Calculated properties

wurtzite GaN [P6₃mc], defect pair of As replacing N and a Ga vacancy, charge -2, spin 1/2, about Cs symmetry, nucleus: As with 3 Ga at 2.36 to 2.37 Å, part of the defect and with the most spin
functional: r²SCAN on HSE06 geometries
quadrupole coupling eQVzz/h of ⁷⁵As: 152 MHz
net spin on the atom (in its Voronoi cell): 0.324 electrons

beta-Ga₂O₃ [C2/m], As replacing O, charge +2, spin 1/2, on the O site with 3 Ga at a mean 1.91 Å, about C1 symmetry, nucleus: As with 1 O at 1.83 Å and 2 Ga at 2.31 to 2.48 Å, part of the defect and with the most spin
functional: r²SCAN on HSE06 geometries
remark: this charge is never the stable one
quadrupole coupling eQVzz/h of ⁷⁵As: -329 MHz
net spin on the atom (in its Voronoi cell): 0.540 electrons

4H-SiC [P63mc], As on Si's site next to interstitial N, 4H polytype, charge +1, spin 1/2, on the quasi-cubic site of Si, about C1 symmetry, nucleus: As with 4 C at 1.84 to 1.92 Å, part of the defect, 1.84 Å from the atom with the most spin
functional: hybrid DFT (HSE06)
quadrupole coupling eQVzz/h of ⁷⁵As: -38.5 MHz
field-gradient asymmetry η: 0.65
net spin on the atom (in its Voronoi cell): -0.001 electrons
net s spin on the atom (in its PAW sphere): -0.004 electrons
net p spin on the atom (in its PAW sphere): -0.018 electrons
net d spin on the atom (in its PAW sphere): 0.013 electrons

alpha-quartz SiO₂ [P3₂21], defect pair of As replacing Si and N replacing O, charge +1, spin 1/2, about C1 symmetry, nucleus: As with 3 O at 1.68 Å and 1 N at 1.76 Å, part of the defect, 1.76 Å from the atom with the most spin
functional: DD-PBE0 on HSE06 geometries
quadrupole coupling eQVzz/h of ⁷⁵As: -51.8 MHz
net spin on the atom (in its Voronoi cell): 0.003 electrons